First-principles data

crystal, space group, case, theory, formation energy [eV]
CdHg₂Te₄Zn, R3m, "neutral Hg-on-Zn antisite defect (Hg(Zn)), supercell size: 32 atoms, reference: pure elements", PBEsol, 0.41